{"formula": "sapphire (aluminum oxide)", "case": "point defect Ge_Al, charge state -3, off-center Ge, phonon-carrier scattering neglected, directionally averaged", "xc": "HSE06 (partly with r2SCAN force constants) + T-matrix and Boltzmann transport", "remark": "the same calculation in r2SCAN missed its lab check on dopants that give free carriers; the defect's scattering is probably a little low; may not be converged in the phonon mesh", "defect concentration n_d that lowers κ_L by 10% at 300 K [cm^-3]": 9.9e+18, "defect concentration n_d that lowers κ_L by 50% at 300 K [cm^-3]": 1.6e+20}
{"formula": "gaseous CrOCl2", "case": "name: dichlorooxochromium", "xc": "ωB97M-V//ωB97X-D3(BJ)", "change in anion energy upon geometry optimization from the neutral structure [eV]": -0.45}
{"formula": "Ti(NMe2)4 adsorbed on a free monolayer of MoS2", "case": "adsorbed without dissociation, 0.72/nm²", "xc": "r2SCAN+rVV10", "substrate deformation energy E_def,sub [eV]": 0.00, "adsorbate preparation energy [eV]": 0.04, "interaction energy of the deformed adsorbate and surface [eV]": -0.72, "nonlocal vdW term of the adsorption energy [eV]": -0.57}
{"formula": "P21/c HfO₂ co-doped with 3.12% La and 3.12% Gd on the cation sublattice, charge-compensated by vacancies on 1.56% of O sites", "case": "σ = 0, single SQS configuration, Hf₃₀LaGdO₆₃", "xc": "HSE06", "remark": "not checked against measurements", "mean optical dielectric constant": 4.23}
{"formula": "reactant complex of the gas-phase ligand exchange Ti(N(CH3)2)4 + AlCl3 → Ti(N(CH3)2)3Cl + Al(N(CH3)2)Cl2", "case": "spin multiplicity 1", "xc": "PBE0-D3(BJ)//ωB97X-D3(BJ)", "remark": "not checked against measurements", "enthalpy at 298 K with respect to the infinitely separated reactants [kJ/mol]": -186.1}
{"formula": "gaseous MgCp(NCO)", "case": "name: (cyclopentadienyl)(isocyanato)magnesium", "xc": "ωB97M-V without VV10//ωB97X-D3(BJ)", "total dipole moment [D]": 4.71}
{"formula": "Li₄La₃Ge₄ (lithium lanthanum germanide)", "sg": "Immm, no. 71", "case": "r2SCAN-optimized geometry with lattice parameters a < b < c", "xc": "r2SCAN + Boltzmann transport with a constant mean free path", "remark": "this method missed its lab check; so anisotropic that a polycrystal's value can lie far from the mean", "ordinary Hall coefficient for B ∥ a and ω_cτ ≪ 1 at 295 K (R_H < 0 for electrons) [×10⁻¹⁰ m³/C]": -4.54, "ordinary R_H (B ∥ b, B → 0, 295 K) [×10⁻¹⁰ m³/C]": 13.7, "low-field ordinary R_H (295 K, H ∥ c) [×10⁻¹⁰ m³/C]": 14.8, "directionally averaged low-field Hall coefficient R_0 at T = 295 K [×10⁻¹⁰ m³/C]": 8.01}
{"formula": "the gas-phase protolysis MoO2Br2 + HCOOH → MoO2(HCOO)Br + HBr", "xc": "ωB97X-D3(BJ)", "newly formed Mo–O bond distance in product 1 [angstrom]": 2.14, "BO_Mayer(Mo–O) of the new bond in product 1": 0.98, "q_Mo (Hirshfeld, product 1) [e]": 0.91, "newly formed H–Br bond distance in product 2 [angstrom]": 1.42, "H-Br Mayer BO (bond formed, product 2)": 0.99}
{"formula": "rhodium aluminide", "sg": "Pm-3m, no. 221", "case": "mode I cleavage on (110)", "xc": "r2SCAN", "remark": "this method missed its lab check; leaves out plastic flow and lattice trapping", "mode I Griffith fracture toughness [MPa m^0.5]": 1.14}
{"formula": "IrAl intermetallic", "sg": "Pm-3m, no. 221", "case": "unsupported Ø 1.56 nm nanowire with [111] axial orientation, made, wire stoichiometry Al₃₇Ir₃₇, 74 atoms in the 1D unit cell", "xc": "r2SCAN", "bond deficit of the ideal cut normalised to the bulk bond count (r_cut = 3.11 Å) [%]": 16, "fraction of undercoordinated atoms in the ideal bulk-cut structure [%]": 49}
{"formula": "clean MgO(100) surface", "case": "etch step *OH + *OH → *O + H2O(g) (H2O forming from OH and a neighbouring OH; once the site has reacted with 2 HF), 1.41 nm² surface cell", "xc": "RPBE//r2SCAN+rVV10", "remark": "not checked against measurements; a higher saddle may lie on the way; the initial surface may have a lower form; the saddle covers only a later part of the step", "reaction barrier [eV]": 0.35}
{"formula": "gas-phase reaction InMe2(dmp) + HF → InMeF(dmp) + CH4", "case": "dmp: 3-dimethylaminopropyl", "xc": "CCSD(T)//PBE0-D3(BJ)", "remark": "not checked against measurements; the barrier from the reactants' complex may be much higher", "ΔH^‡ at 298 K for one step, referenced to isolated reactants [kJ/mol]": 26.6}
{"formula": "additional copper atom in the amorphous Al₂SiO₅ matrix", "case": "q = 0 e, averaged over the simulation cells", "xc": "r2SCAN", "remark": "not checked against measurements; a learned potential made the glass; charge or spin leaves the guest in some cells", "overall barrier to travel 10 Å from the most stable position [eV]": 1.39}
{"formula": "amorphous InGaZnO_x (In/Ga/Zn molar ratio 1/1/2)", "case": "O atom (bonded to 1 Ga and 2 Zn; to 1 In, 1 Ga and 2 Zn without the defect; 2.45 Å from the defect) at an O vacancy (charge +2; the missing O was bonded to 1 In, 1 Ga and 2 Zn; nearest metals Zn at 2.4 Å, Zn at 2.4 Å, Ga at 2.6 Å, Zn at 3.3 Å and Ga at 3.4 Å)", "xc": "LAK on r2SCAN geometries", "remark": "such values missed their lab check; a learned potential made the glass; includes a lasting rearrangement of the glass", "¹⁷O C_Q [MHz]": 4.19}
{"formula": "gas-phase reaction BiFCl2 → BiCl2 + F", "xc": "a collision-limit estimate on PBE0-D3(BJ)", "remark": "not checked against measurements", "upper-bound log10 k(p→∞) at 200 °C, with k in s⁻¹": -26.5, "upper-bound log10 k(p→∞) at 300 °C, with k in s⁻¹": -18.9, "upper-bound log10 k(p→∞) at 400 °C, with k in s⁻¹": -13.7}
{"formula": "amorphous organosilicate dielectric (SiCOH) averaging 0.67 methyl groups per silicon atom (simulated as Si₂₇C₁₈O₄₅H₅₄)", "case": "reaction Si-O + H2S → Si-SH + H-O of one molecule with one Si-O bond, for one representative 1.62 Å Si–O bond, attacked Si coordinated by 3 O and 1 C, leaving O by 2 Si, Si–O–Si angle 150°", "xc": "r2SCAN on r2SCAN+rVV10 geometries", "remark": "the same calculation in r2SCAN+rVV10 missed its lab check on reaction energies; the glass is a bond-switching model", "reaction energy relative to the gas-phase molecule and the pristine glass (negative = exothermic) [eV]": 1.21}